Calculated properties

magnesium zirconium oxide (Mg6ZrO8) (Fm-3m, No. 225), P dopant on an O site (5-fold site), 1-in-32 replacement
functional: r2SCAN
M_tot per cell: 1 Bohr magnetons
maximum local spin moment: 0.512 Bohr magnetons

rubidium lithium chromium oxide (RbLiCrO4) (P31c, No. 159), F dopant on an O site (5-fold site), 12.5% F substitution
functional: PBEsol+U
M_tot per cell: 1 Bohr magnetons
maximum local spin moment: 1.170 Bohr magnetons

La3SeO3 (R-3, No. 148), N dopant on an O site, 16.7% N substitution
functional: PBEsol+D3(BJ)
M_tot per cell: 1 Bohr magnetons
maximum local spin moment: 0.137 Bohr magnetons

silicon carbide (P3m1, No. 156), Cl dopant on a C site (site 2 of 5), 1-in-20 replacement
functional: PBEsol+D3(BJ)
remark: doubtful
M_tot per cell: 0.104 Bohr magnetons
maximum local spin moment: 0.006 Bohr magnetons

chromium vanadium telluride (Cr4VTe8) (P-3m1, No. 164), Sb dopant on a Te site (4-fold site), 1-in-16 replacement
functional: HSE12s
M_tot per cell: 27.98 Bohr magnetons
maximum local spin moment: 3.527 Bohr magnetons

rubidium palladium fluoride (Rb3PdF5) (P4/mbm, No. 127), O dopant on a F site (next to 4 Rb), 1-in-20 replacement
functional: r2SCAN+D3(BJ)-ATM
M_tot per cell: 1 Bohr magnetons
maximum local spin moment: 0.965 Bohr magnetons

Ca3Li4Si2N6 (C2/m, No. 12), neutral Li vacancy defect, 30-atom supercell
functional: r2SCAN
remark: doubtful: the moment doesn't fit the electron count, so bands are partly filled on this k-mesh
M_tot per cell: 0.666 Bohr magnetons
maximum local spin moment: 0.086 Bohr magnetons

Pt3SeS5, Sb dopant on a Pt site (next to 6 S) in a sheet, 1-in-9 replacement
functional: vdW-DF2
M_tot per cell: 1 Bohr magnetons
maximum local spin moment: 0.101 Bohr magnetons